monoclinic InGaZnO<sub>4</sub> (IGZO) (P2/m), Al–O complex (Al<sub>Zn</sub>–O<sub>i</sub>), Ga and Zn ordered in rows, charge 0, spin 1/2, about C1 symmetry, nucleus: Al with 5 O at 1.79 to 1.87 Å, part of the defect, 1.79 Å from the atom with the most spin
functional: DD-PBE0 on HSE06 geometries
remark: this charge is never the stable one
²⁷Al nuclear quadrupole coupling constant (NQCC): 9.79 MHz
local spin population from Voronoi analysis: -0.009 electrons

amorphous HfO2 with 6.7 OH per nm², reaction PH3 → PH2* + H* (with the H going to the surface's O), 1.19 nm² cell, gas at 10 Pa
functional: transition-state theory on optB88-vdW//r²SCAN+rVV10
remark: r2SCAN+rVV10 missed its lab check on sticking probabilities; one patch of a glass that a learned potential made; other bonds change too
E<sub>a</sub>(from adsorbed state, 250 °C) in the Arrhenius rate law: 0.89 eV
log10(k/s⁻¹) from the adsorbed state at 250 °C: 3.0
log10(k_−1/s⁻¹) for the reverse step at 250 °C: 11.6
log₁₀ of the forward reaction rate per surface site (s⁻¹) at 250 °C, back reaction ignored: -2.6

amorphous In-Ga-Zn-O (In:Ga:Zn = 2:1:1), O atom (bonded to 1 In and 2 Ga; 3.08 Å from the defect) at an O vacancy (charge 0; the missing O was bonded to 1 In, 1 Ga and 2 Zn; nearest metals In at 1.5 Å, Ga at 1.8 Å, Zn at 1.8 Å, Zn at 2.8 Å and Ga at 3.7 Å)
functional: LAK on r²SCAN geometries
remark: such values missed their lab check; a learned potential made the glass
¹⁷O C_Q: 5.26 MHz

Si-site-doped SiGe (F-43m) with 3.7×10²⁰ Al atoms per cm³ (1.56% of that sublattice), ordered alloy, periodically repeated neutral dopants, lattice constants fixed at the undoped r2SCAN values, no SOC
functional: LAK on r²SCAN geometries
remark: not checked against measurements
hole–dopant scattering potential (rms matrix element × cell volume) for states 0.49 Å⁻¹ apart and 0.26 eV from the band edge: 51 eV Å³

an extra Cu atom in borosilicate glass with four B to 15 Si, charge +1, mean over cells
functional: r2SCAN
remark: not checked against measurements; the glass is a bond-switching model
diffusion barrier for 10 Å of travel starting at the global-minimum site: 0.72 eV

orthorhombic TiSi<sub>2</sub> (titanium disilicide) (Fddd), substitutional Ag on the Si site (Ag<sub>Si</sub>), a shortest, b intermediate, c longest
functional: r2SCAN
remark: not checked against measurements
ΔE<sub>f</sub> relative to the most stable Ag site (Ti-rich limit set by E<sub>f</sub> = 0 for a native defect): 0.00 eV
ΔE<sub>f</sub> relative to the most stable Ag site (Si-rich limit set by E<sub>f</sub> = 0 for a native defect): 3.45 eV
ΔE<sub>f</sub> relative to the most stable Ag site (midpoint chemical potentials): 0.71 eV

adsorbate-free Ru (0001) facet, surface Ru atom (bonded to H and 9 Ru, and to C of the adsorbate; level with the adsorbate-free surface's top heavy atom; one of 3 alike) beside intact adsorbed (benzene)(1,3-cyclohexadiene)ruthenium, surface concentration Γ = 0.99 nm⁻²
functional: r²SCAN on r²SCAN+rVV10 geometries
remark: partly dissociated, with a bond stretched by over 18%; at best metastable, as a reacted form is lower
Ru Bader charge (ground state): 0.02 e
Bader charge on core-ionised Ru, counting the hole's positive charge: -0.26 e
max–min spread in initial-state Ru 3d5/2 chemical shifts among like atoms: 0.06 eV

gaseous Y(NEt2)3
functional: PBE0-D3(BJ)
interatomic distance between the central yttrium atom and the nitrogen atom of the ligand: 2.173 Å
IAO charge on the central Y: 1.18 e
atoms-in-molecules (AIM) charge of the central Y atom: 2.09 e

cubic RuAl (ruthenium aluminide) (Pm-3m), free-standing 3.01 nm thick (111) film, thickness 35 atomic layers, two Al-terminated surfaces, T = 300 K, I ∥ [1-21]
functional: PBEsol + non-self-consistent spin-orbit coupling on rescaled r²SCAN geometries
remark: not checked against measurements
ballistic conductance per unit width at E − E<sub>F</sub> = -0.2 eV: 38.1 G₀/nm
ballistic conductance per unit width at E − E<sub>F</sub> = -0.1 eV: 34.2 G₀/nm
ballistic conductance per unit width at E − E<sub>F</sub> = +0.1 eV: 31.3 G₀/nm
ballistic conductance per unit width at E − E<sub>F</sub> = +0.2 eV: 27.6 G₀/nm

Si adatom on Ru/Si-terminated Pnma Ru2Si(010), ideal bulk termination
functional: RPBE
remark: not checked against measurements; this ideal face wouldn't be stable in equilibrium
E<sub>f</sub>,eff (300 °C, stoichiometric bulk reference): -0.06 eV

amorphous HfAl2O5, reaction Al-O + NH3 → Al-NH2 + H-O of one molecule with one Al-O bond, at one 1.83 Å bond picked for a low transition state and for a low product, with the attacked Al bonded to 4 O, and the leaving O to 2 Al and 1 Hf at angles of 109° and 132° to the bond
functional: PBE0-D3(BJ) on r²SCAN+rVV10 geometries
remark: barely checked against measurements; a learned potential made the glass; other bonds change too; probably about 0.2 eV too low, to judge by coupled cluster on molecules; the search is unsure in glasses with a metal; includes the molecule's move from another atom, where it may react more easily
reaction barrier measured from the molecule's most stable state beside the bond: 0.84 eV

a-Ga-Zn-O (cation ratio Ga:Zn = 1:2), Ga atom (neighbours O at 1.85, 1.86 and 1.87 Å; nearest metal Zn at 2.56 Å; 2.63 Å from the defect) with the most spin in its sphere at an O vacancy holding one H (charge 0; as H on metal; the missing O was bonded to 1 Ga and 2 Zn; nearest metals Zn at 1.4 Å, Zn at 2.0 Å, Ga at 2.6 Å, Ga at 3.2 Å and Zn at 3.5 Å)
functional: r2SCAN
remark: not checked against measurements; a learned potential made the glass; this method's Ga and In couplings were 30 to 70% too small in two measured radicals; the isotropic part lacks core polarization; this form is never the stable one in HSE06
⁶⁹Ga isotropic hyperfine coupling constant: 1374 MHz
principal ⁶⁹Ga hyperfine coupling constant of smallest magnitude: 1307 MHz
principal value of A(⁶⁹Ga) with the second-largest magnitude: 1313 MHz
principal value of A(⁶⁹Ga) with the largest magnitude: 1503 MHz

the aqueous cleavage of the Ge-Ge bond of GeH(OH)2-GeH3 (a cluster model of germanium) by HF2⁻, 3 further explicit waters, etchant at 1 mol/L, associative path
functional: ωB97M-V/SMD//B3LYP-D4
remark: this method missed its lab check; the change with temperature is unreliable; ωB97M-V's barriers for Ge and SiGe are far above those from measured etch rates
effective activation Gibbs energy at 80 °C (maximum rise above the lowest preceding minimum, reactants included): 131.5 kJ/mol
log10 of the reaction rate per bond in 1/s from the Eyring equation at 80 °C with 1 M etchant: -6.6

4H-silicon carbide, interstitial F (F<sub>i</sub>), 4H polytype, charge +1, atom: F with 1 C at 1.50 Å and 1 Si at 1.68 Å, part of the defect
functional: r²SCAN ΔSCF
remark: such values missed their lab check, which had only other elements
F 1s XPS chemical shift vs. F on the C site (q = +1): 0.46 eV
initial-state contribution to the F 1s core-level shift relative to substitutional F on the C site in charge state +1: 0.48 eV
core-hole screening contribution to the F 1s binding-energy shift with respect to substitutional F_C with charge +1: -0.02 eV

bare W(110) versus amorphous Si3N4 with 4.3 NH2 and 4.3 NH per nm², initial uptake of tetrakis(dimethylamido)hafnium after the inhibitor aniline (100 Pa; a layer with a one-molecule gap in each cell wherever it stays), precursor at 10 Pa
functional: transition-state theory on rev-vdW-DF2//r²SCAN+rVV10 (no better than guessing on published processes)
remark: this method missed its lab check on sticking probabilities; first steps on ideal surfaces, not a film's selectivity; one patch of a glass that a learned potential made; the slab has a lower form; this approach missed its lab check on selectivity; uptake on W(110) may be too high
log10 of the uptake rate ratio of W(110) to Si<sub>3</sub>N<sub>4</sub> at 150 °C: 3.5
log10 of the uptake rate ratio of W(110) to Si<sub>3</sub>N<sub>4</sub> at 250 °C: 4.9
log10 of the uptake rate ratio of W(110) to Si<sub>3</sub>N<sub>4</sub> at 350 °C: 5.8

orthorhombic antipolar HfO<sub>2</sub> (space group No. 61, Pbca) containing lead on 3.12% of its cation sites and charge-balancing oxygen vacancies on 1.56% of its O sites, zero stress, one Hf<sub>31</sub>PbO<sub>63</sub> special quasirandom structure (SQS)
functional: LDA
remark: not checked against measurements
relative energy (polar Pca2_1 phase = 0): -14.9 meV per formula unit

bare (110) face of tungsten, reaction HfCl4 → HfCl3* + Cl* at a full inhibitor layer of 1,3-diisopropylimidazol-2-ylidene (bound by IiPr → C9H15N2* + ½ H2; 1.3 per nm²), less one molecule per cell,, at a gas pressure of 10 Pa, in a 1.48 nm² simulation cell
functional: transition-state theory on rev-vdW-DF2//r²SCAN+rVV10
remark: not checked against measurements; from a constrained structure, not a true saddle; the product can fall back, so it assumes a further step that takes 1 s; with estimated vibrations
lg(r<sub>net</sub> / s⁻¹) per site, competing pathways excluded, T = 150 °C: -4.7
lg(r<sub>net</sub> / s⁻¹) per site, competing pathways excluded, T = 250 °C: -3.7
lg(r<sub>net</sub> / s⁻¹) per site, competing pathways excluded, T = 350 °C: -3.1

parallel bilayer of HfSe2 sliding from AbC AbC to AbC BcA stacking, stacking order: bottom → top, anions: uppercase
functional: r²SCAN+rVV10
lattice constant (fixed at the monolayer value): 3.748 Å

diamond-cubic germanium, S–Sb complex (S<sub>Ge</sub>–Sb<sub>Ge</sub>), C3v-symmetric defect of charge +1, computed at the measured unit-cell dimensions
functional: RPBE
average S–Ge bond length (3 bonds of the defect S, 64-site supercell, single k-point): 2.402 Å

decomposition of surface-bound CH<sub>3</sub>CH<sub>2</sub>OH to surface-bound CH<sub>3</sub>CH<sub>2</sub>O and H on Mo(110) with 10.7 coadsorbed F atoms per nm², slab cell with a surface area of 1.12 nm²
functional: harmonic transition-state theory on rev-vdW-DF2
remark: this method missed its lab check on clean surfaces' barriers; the layer has a lower arrangement that the search missed; the barrier may be too high, as the path starts above the reactants' lowest state; any barrier to entering the layer is left out
log10 of the reactive sticking coefficient at 300 °C, neglecting site blocking by the layer: -0.1

interstitial O at the coincidence interface of Si-terminated CoSi2(111) with β-Si3N4(0001), one solute atom per 0.49 nm², matched at 4:1 surface cells, rotated by 0°, Si3N4 strained by -1.2% and -1.2%
functional: r2SCAN
remark: not checked against measurements; an idealized interface, with no sites tried inside the Si3N4; the fracture surfaces are metastable
free surface segregation energy, bulk CoSi<sub>2</sub> interstitial site → CoSi<sub>2</sub> fracture surface (negative when surface-bound): -1.55 eV

N on O's site in amorphous Ga-Zn oxide (Ga:Zn = 5:1), at an O site originally bonded to Ga at 1.80 Å, Ga at 1.83 Å, Zn at 2.03 Å
functional: r2SCAN
remark: a learned potential made the glass; not checked against measurements, and a related check on crystals missed; one site in one model
(+/-) CTL above the VBM: 1.01 eV

an isolated pair of neutral Cl and Nb atoms, lowest electronic state found, spin-unrestricted
functional: scalar-relativistic r²SCAN
remark: spin-contaminated, so the true ground state's may differ
number of spin-up minus spin-down electrons with the atoms 1.3 Å apart: 0.00
number of spin-up minus spin-down electrons with the atoms 1.4 Å apart: 0.00
number of spin-up minus spin-down electrons with the atoms 1.5 Å apart: 0.00
number of spin-up minus spin-down electrons with the atoms 1.6 Å apart: 0.00

dissociative electron capture by gaseous AsOCl<sub>2</sub> to give AsCl<sub>2</sub>⁻ and atomic oxygen
functional: r²SCAN-D4//ωB97X-D3(BJ)
remark: not checked against measurements; a ground state's spin is unsure
thermochemical onset at 0 K: 1.89 eV

gaseous Nb(NtBu), name: (tert-butylimido)niobium
functional: B2GP-PLYP-D3(BJ)//ωB97X-D3(BJ)
remark: not checked against measurements
ionization energy (adiabatic): 6.39 eV

SiOCN (amorphous, 11 at% H, model formula Si<sub>40</sub>O<sub>40</sub>N<sub>18</sub>C<sub>10</sub>H<sub>14</sub>), one Xe atom, most favorable site in one cell, center to nearest glass atom 2.82 Å before insertion, shortest contact after insertion 2.84 Å for Xe–H
functional: r²SCAN+rVV10
remark: not checked against measurements; the glass is a bond-switching model
insertion energy (from the gas phase, negative when bound): -0.20 eV
zero-point vibrational energy (ZPVE) correction to the solution energy: 0.01 eV

amorphous Al2O3 with 7.2 OH per nm², reaction Ru(tmm)(CO)3 → Ru(tmm)(CO)2* + CO (Ru(tmm)(CO)3 = tricarbonyl(trimethylenemethane)ruthenium) at a full inhibitor layer of butylphosphonic acid (bound by BuPO3H2 + OH* → PC4H10O3* + H2O; 5.4 per nm²), 1.11 nm² cell, gas at 10 Pa
functional: transition-state theory on r²SCAN+rVV10
remark: not checked against measurements; a structure isn't fully relaxed; a surface atom is drawn up, over an unknown barrier; from a constrained structure, not a true saddle; one patch of a glass that a learned potential made; the reference layer relaxed to a lower form; the slab has a lower form; with estimated vibrations
log10 of the forward prefactor in s⁻¹ at 250 °C, with the adsorbed state as the initial state: 13.4
log10(k/s⁻¹) from the adsorbed state at 250 °C: -136.1

WF<sub>6</sub>/InP(110), clean surface, adsorbed as the whole molecule, 0.68 per square nanometre
functional: ωB97M-V//r²SCAN+rVV10
remark: the same calculation in r2SCAN+rVV10 missed its lab check
binding energy to the surface (negative if bound): -0.84 eV

SiO2 on relaxed Si0.75Ge0.25(001), model's 3 Si atoms bonded to three O and one Ge in the Si0.75Ge0.25 in a stack
functional: PBEsol on HSE06 geometries
remark: atoms' shifts narrowly missed their lab check; one small model of the interface; the alloy is an ordered stand-in; the frozen core made Si's shifts 12% too large in test molecules
average Si 2p binding-energy shift in the initial-state approximation, referenced to the mean of the silicon atoms inside the Si<sub>0.75</sub>Ge<sub>0.25</sub>: 1.20 eV
lowest initial-state shift ΔE<sub>B</sub> of the Si 2p level relative to its mean in the interior of the Si<sub>0.75</sub>Ge<sub>0.25</sub>: 0.94 eV
highest initial-state contribution to the Si 2p XPS shift from the mean line inside the Si<sub>0.75</sub>Ge<sub>0.25</sub>: 1.36 eV

NiAl (Pm-3m), S on Ni's site
functional: LAK + defect scattering theory
remark: not checked against measurements
residual resistivity per atomic percent in the dilute limit: 13.1 μΩ cm per at.%

Hf(NH<sub>2</sub>)Cl on Hf/N-terminated HfN(100)
functional: rev-vdW-DF2
remark: this method missed its lab check; the program warned about an electronic state
E<sub>f</sub> (vs. Hf(s), HCl(g), NH<sub>3</sub>(g), H<sub>2</sub>(g)): -3.39 eV

ligand redistribution InF<sub>3</sub>(g) + AlH<sub>3</sub>(g) → InHF<sub>2</sub>(g) + AlH<sub>2</sub>F(g)
functional: PBE0-D3(BJ)//ωB97X-D3(BJ)
remark: not checked against measurements
298 K reaction enthalpy: -171.4 kJ/mol